## Ga3AlP2Sb2 (#38)
PET-MAD-S 1.6 (machine-learned potential) results
isotropic shear modulus μ (Hill approximation): 36.74 GPa
E_VRH: 91.99 GPa
Poisson's ratio from the Hill-averaged bulk and shear moduli: 0.252
estimated Vickers hardness (empirical correlation): 5.547 GPa
longitudinal acoustic velocity (polycrystalline average): 4.905 km s⁻¹
vt (polycrystal): 2.824 km s⁻¹

## WMoMnB2 (tungsten molybdenum manganese boride) (#65), biaxially strained by -2.25% in the (001) plane
PET-OMat-S (machine-learned potential) results
strain-induced change in total energy: 11.69 meV atom⁻¹
average of the two in-plane principal stresses (tension taken as positive): -7.822 GPa

## LuGaO3 (lutetium gallium oxide) (#194), uniaxially strained by -3.6% along [1-100]
MACE-MPA-0+D3(BJ) (machine-learned potential) results
remark: without LO-TO splitting
highest optical phonon frequency at Γ: 676 cm⁻¹

## HfTiVN3 (hafnium titanium vanadium nitride) (#107), biaxially strained by +2.4% in the (001) plane
MACE-MPA-0 (machine-learned potential) results
average volume per atom: 10.5 Å^3/atom

## Fe2AsI, free-standing 2D crystal, in-plane uniaxial ε = +1%, ⊥ shortest lattice translation, other dimensions kept constant
DFT-PBE results
magnetization M: 1.34 μB/atom

## In2SeS (P-6m2)
rev-vdW-DF2 results
calculated Eg (direct): 0.260 eV

## GeSi2O6 (C2)
rigid-ion Morse (force field) results
average volume per atom: 13.7 Å^3/atom

## KLi2AuO2 (potassium lithium gold oxide) (#44)
MACE-MPA-0 (machine-learned potential) results
lowest zone-center optical phonon frequency (negative if imaginary): -231.6 cm⁻¹